First-principles data

Formula, Symmetry, Case, Method, Remark, Result, measured
SbBr4, Cmmm, -, PBE+D3(BJ), doubtful, density of states within about 0.4 eV of the Fermi energy 0.247 states/eV per atom, -
Ba3ZrTi2O9, P4mm, -1% biaxial strain in the (001) plane, GGA-PBEsol, -, lattice parameter a 4.011 Å; cell length c 12.30 Å; density ρ 6.235 g/cm3; mean distance to the closest neighbouring atom 2.125 Å; distance from oxygen to the closest atom in its first coordination shell 1.836 Å; longest O–X distance (X = first-shell neighbor) 2.148 Å, -
monoclinic ordered Ge₀.₇₅Si₀.₂₅O₂, C2, +1% biaxial strain in the (001) plane, GLLB-SC, -, electron effective mass 0.57 m₀, -
trigonal ordered WSe₁.₂₅Te₀.₇₅, P3m1, -3.6% biaxial strain in the (0001) plane, PBE+D3(BJ), -, calculated energy gap 0.63 eV, -
LaAgO2, R-3m, -, GGA-PBEsol, without LO-TO splitting, highest Γ-point phonon frequency 580 1/cm, -
B1 magnesium telluride, -, started as P3121, PBE+D3(BJ), -, G_VRH 36.34 GPa; polycrystalline Young's modulus (Hill) 89.31 GPa; elastic tensor component C11 111.5 GPa; elastic tensor component C12 26.63 GPa; elastic tensor component C44 32.76 GPa; relative energy (rocksalt phase = 0) 1.84 meV per atom, -
famatinite-type Ga₀.₇₅Al₀.₂₅As, -, +1.5% biaxial strain in the (100) plane, HSE06@PBE, -, "calculated direct gap E_g,dir 1.344 eV", "Ga0.75Al0.25As (alloy, F-43m): band gap = 1.81 eV (film, 300 K, direct, reflectivity)"
rhombohedral ordered Al₀.₅Ga₁.₅O₃, R3, -, GGA-PBE, -, m_h* (harmonic average over directions) 1.506 m₀, -
orthorhombic BaCaO₆Zr₂, Pmm2, -, GGA-PBEsol, without LO-TO splitting, highest Γ-point phonon frequency 744 1/cm, -
monoclinic ordered Sc₀.₈₇₅In₀.₁₂₅N, C2/m, -, GGA-PBEsol, doubtful: the gap is so narrow that the bands may be inverted, m_h* (harmonic average over directions) 0.433 m₀, -
tetragonal Ruddlesden–Popper La-4310, -, -, r²SCAN, -, magnetic moment 0.23 μ_B/atom, -
wurtzite aluminium nitride, P6₃mc, +1% uniaxial strain along [11-20], GGA-PBE, -, m_h* (harmonic average over directions) 0.635 m₀, -
cubic ordered ZnTe₀.₇₅S₀.₂₅, P4̄3m, -2.4% biaxial strain in the (001) plane, GGA-PBE, -, m_h* (harmonic average over directions) 0.216 m₀, -
orthorhombic Fe₂In₂O₉Sr₄, Fmmm, -, PBE+U, -, enthalpy of formation -2.35 eV/atom, -
rhombohedral BMg₂O₆V, R3, -, GGA-PBEsol, -, enthalpy of formation -2.55 eV/atom, -
orthorhombic C₃Nb₂Ta, Immm, -2.25% uniaxial strain along [001], r²SCAN, -, longest Ta–X distance (X = first-shell neighbor) 2.244 Å; mean transverse normal strain 0.533 %, -
tetragonal Rh₂Si₂Y, I4/mmm, at 4 GPa, GGA-PBEsol, -, volume per atom 15.6 Å3/atom, -
rhombohedral CHgOSn, R3m, +3.6% shear strain between [1-100] and [0001], GGA-PBE, -, lowest optical phonon frequency at Γ (imaginary shown as negative) 25.79 1/cm, -
tetragonal magnesium dicarbide (MgC₂), I4/mmm, -, CHGNet 0.3.0 (machine-learned potential), -, lowest optical phonon frequency at Γ (imaginary shown as negative) 242.0 1/cm, -
monoclinic AsBr₄N₂P, Cm, -, PBE+D3(BJ), -, enthalpy of formation -0.20 eV/atom, -
tetragonal ferrous orthotitanate (Fe₂TiO₄), I4₁/amd, -, PBE+U, -, magnetic moment 0.00 μ_B/atom, "Fe2TiO4 (ulvöspinel, Fd-3m): saturation moment per atom = 0.029 μB (in a saturating field, approximate; weak net moment of a nominal antiferromagnet)"
tetragonal BiGe₂KO₆, I4̄2m, -, r²SCAN, -, density ρ 7.454 g/cm3; mean distance to the closest neighbouring atom 2.029 Å; lattice parameter a 5.315 Å; cell length c 7.718 Å; average of the 6 shortest interatomic distances from the Ge site 1.910 Å, -
monoclinic AlAs₂Ga₃Sb₂, Cm, -, SevenNet-0 (machine-learned potential), without LO-TO splitting, highest Γ-point phonon frequency 286 1/cm, -
trigonal AlIn₅N₆, P3m1, -0.75% biaxial strain in the (0001) plane, PBEsol+D3, -, volume per atom 14.6 Å3/atom, -